Calculated properties

With HSE06 hybrid DFT, we obtain for O vacancy with added N near the amorphous SiO₂/amorphous InGaZnO₄ interface (depth in a-InGaZnO₄ = 2.2 Å, relative to interface 2) (remark: one site in one model) a net magnetic moment (spin only) in charge state +2 of 1 μB, a d_min of the N atom (bond to O, q = +2) of 1.343 Å, an IAO-based partial atomic charge on N at total charge +2 of -0.44 e and a largest Hirshfeld-projected spin on any one atom, an N atom, charge state +2 of 0.65 μB.

Calculations on N_O-H complex near the a-HfO₂/a-InGa₃Zn₂O₈ interface (depth in a-InGa₃Zn₂O₈ = 0.6 Å, relative to interface 1) with HSE06 hybrid DFT (remark: one site in one model; the passivant doesn't stay bonded at the defect) yield a net magnetic moment (spin only) in charge state +5 of 1 μB and a largest Hirshfeld-projected spin on any one atom, an N atom, charge state +5 of 0.55 μB.

With HSE06 hybrid DFT, we obtain for the B_C–H complex near the interface between SiO₂ and the polar faces of 4H-SiC (3.8 Å from the SiO₂/4H-SiC(0001) Si-face interface (interface 1), on the 4H-SiC side) (remark: one site in one model) a net magnetic moment (spin only) in charge state -1 of 1 μB and a largest Hirshfeld-projected spin on any one atom, an Si atom, charge state -1 of 0.11 μB.

With HSE06 hybrid DFT, we obtain for a vacant O site near the interface of orthorhombic-phase HfO₂(100) on amorphous Al₂O₃ (o-HfO₂, d = 5.8 Å from interface 2, 3 Hf neighbours) (remark: one site in one model) a net magnetic moment (spin only) in charge state -1 of 1 μB, a shortest Hf-Hf distance across the vacancy in charge state -1 of 3.38 Å and a largest Hirshfeld-projected spin on any one atom, an Hf atom, charge state -1 of 0.28 μB.

Calculations on the (V_O + H) complex near the interface of Al-doped HfO₂/SiO₂ on Si(001) (0.5 Å into the amorphous SiO2 from interface 2, the first interface of SiO2 with HfO2) with HSE06 hybrid DFT (remark: one site in one model) yield a net magnetic moment (spin only) in charge state 0 of 1 μB, a d_min of the H atom (bond to Si, q = 0) of 1.475 Å, an IAO-based partial atomic charge on H at total charge 0 of -0.19 e and a largest Hirshfeld-projected spin on any one atom, an Si atom, charge state 0 of 0.58 μB.

Calculations on sulfur on the oxygen site near the a-HfO₂/1L-MoS₂ interface (site in the amorphous HfO₂ film, 6.0 Å off interface 1, CN = 3 (Hf)) with HSE06+D3(BJ) (remark: one site in one model) yield a net magnetic moment (spin only) in charge state +2 of 0.00 μB, a d_min of the S atom (bond to O, q = +2) of 1.716 Å and an IAO-based partial atomic charge on S at total charge +2 of 0.05 e.

Calculations on an N dangling bond (backed by two Si and one Ga) with added H near the interface of Si3N4 on the polar faces of Al0.25Ga0.75N (1.1 Å into the amorphous Si3N4 from interface 1, the metal face, (0001), of Al0.25Ga0.75N against Si3N4) with HSE06 hybrid DFT (remark: one site in one model) yield a net magnetic moment (spin only) in charge state +1 of 1 μB and a largest Hirshfeld-projected spin on any one atom, an N atom, charge state +1 of 0.61 μB.

With HSE06 hybrid DFT, we obtain for V_P near the interface of Al₂O₃ with the In-terminated (001) face of InP (d = 2.0 Å from interface 1 on the InP side, upper InP (001) face with cation termination contacting Al₂O₃, 4×In coordination) (remark: one site in one model; a charge may be bound only by the small cell) a net magnetic moment (spin only) in charge state 0 of 1 μB, a shortest In-In distance across the vacancy in charge state 0 of 2.86 Å and a largest Hirshfeld-projected spin on any one atom, an In atom, charge state 0 of 0.33 μB.

Calculations on interstitial H near SiO₂ on Si-strained Si₀.₇₅Ge₀.₂₅(001) (on the a-SiO₂ side, 0.9 Å from interface 2, bonds: 1 O at charge +1, 1 Si at charge -1) with HSE06 hybrid DFT (remark: one site in one model) yield a net magnetic moment (spin only) in charge state -1 of 0.00 μB, a d_min of the H atom (bond to Si, q = -1) of 1.526 Å and an IAO-based partial atomic charge on H at total charge -1 of -0.26 e.

Calculations on the H-decorated V_O near the interface between SiO₂ and the polar GaN surfaces (1.4 Å into amorphous SiO₂ from interface 2 (N face, (0001̄), of GaN)) with HSE06 hybrid DFT (remark: one site in one model; the passivant doesn't stay bonded at the defect) yield a net magnetic moment (spin only) in charge state +3 of 0.00 μB, a d_min of the H atom (bond to O, q = +3) of 1.037 Å and an IAO-based partial atomic charge on H at total charge +3 of 0.40 e.

Calculations on an O vacancy with added H and F near the interface of orthorhombic Hf0.5Zr0.5O2(100) on amorphous SiO2 (0.3 Å beyond interface 1, inside orthorhombic Hf₀.₅Zr₀.₅O₂) with HSE06 hybrid DFT (remark: one site in one model) yield a net magnetic moment (spin only) in charge state +1 of 1 μB and a largest Hirshfeld-projected spin on any one atom, an Zr atom, charge state +1 of 0.64 μB.

With HSE06 hybrid DFT, we obtain for an N dangling bond (backed by two Al and one Ga) with S in place of the N near the interface of SiO2 on the polar faces of Al0.25Ga0.75N (1.0 Å into the Al0.25Ga0.75N from interface 2, the N face, (000-1), of Al0.25Ga0.75N against SiO2) (remark: one site in one model) a net magnetic moment (spin only) in charge state 0 of 0.00 μB, a d_min of the S atom (bond to Ga, q = 0) of 2.216 Å and an IAO-based partial atomic charge on S at total charge 0 of -0.25 e.